tetragonal CuCr2O4 [I4_1/amd], (001) facet, terminated by half a layer of Cu, with Cr2O4 beneath | r2SCAN meta-GGA | work function Φ: 4.8 eV
orthorhombic Cr1 N1 [Immm] | r2SCAN meta-GGA | formation energy per atom: -0.9 eV/atom; vs expt.: Cr1 N1 (Fm-3m): formation enthalpy -123.01 kJ/mol, or -0.63746 eV/atom (298 K)
Ca2MgSi2O7 [P-421m], (100) surface, ending in O over Ca | r2SCAN meta-GGA | energy of occupied surface states above the valence band maximum: 1.16 eV | unoccupied surface-state position below the conduction band edge: 0.12 eV | half the trace of the surface stress tensor (tensile positive): 0.8 N/m
chalcopyrite CdGeAs2, arsenic vacancy (VAs) | r²SCAN+rVV10 with HSE06 band edges (remark: further charges may be stable) | number of unpaired electrons in the 0 charge state: 1 | number of unpaired electrons in the -1 charge state: 0.00
monoclinic Rb2 Sc1 Tb1 Te4 [P2/m], substitutional zirconium impurity at the scandium site (ZrSc) | r²SCAN+rVV10 with HSE06 band edges | zero-phonon line energy E_ZPL for capture of a hole by the defect with charge 0: 1.12 eV | reorganisation energy λ for hole capture by a centre of charge 0: 0.24 eV | mean energy of the phonons coupled to hole capture by a centre of charge 0: 18 meV | lower limit of the Huang-Rhys parameter for hole capture at q = 0: 13.7 | classical hole capture barrier (q = 0): 0.79 eV | luminescence band maximum for radiative capture of a hole by the defect with charge 0: 0.88 eV
orthorhombic Ag2 Ge1 S4 Sn1 [Pmn2_1], germanium vacancy (VGe) | r²SCAN with HSE06 band edges | ε(+2/+1) − Ev: 0.56 eV | Ec − ε(+2/+1): 1.63 eV | ε(+1/0) − Ev: 0.56 eV | donor ionization energy (+1/0): 1.63 eV | ε(0/-2) − Ev: 0.82 eV | Ec − ε(0/-2): 1.38 eV
trigonal Mn1 O8 Si2 Sr3 [P-3m1], (01-11) facet, terminated by half a layer of Sr, with O beneath, from the bulk band edges | HSE06 hybrid DFT | EA: -1.1 eV
tetragonal Cu2 Ga1 In1 Te4 [I-42m], (101) facet, terminated by half a layer of In, with Te beneath, from the bulk band edges | r²SCAN+rVV10 | EA: 4.7 eV
Cu3AsS4 [I-42m], neutral S vacancy, S-rich | r2SCAN meta-GGA | defect formation enthalpy ΔHf: 1.0 eV
orthorhombic Ba2 Bi1 Mg1 Sb1 [Cmc2_1], (010) facet, Ba-terminated, with Bi beneath | r²SCAN+rVV10 | half the trace of the surface stress tensor (tensile positive): 0.0 N/m
rhombohedral As2 Ba1 Co2 O8 [R-3], (0001) facet, terminated by half a layer of Ba, with O beneath, from the bulk band edges | HSE06 hybrid DFT | EA: 1.2 eV
monoclinic La2 Pd2 Y3 [C2/m], (001) facet, terminated by half a layer of Y, with La beneath | r2SCAN meta-GGA | Δz of surface Y (positive away from the slab center): -0.26 angstrom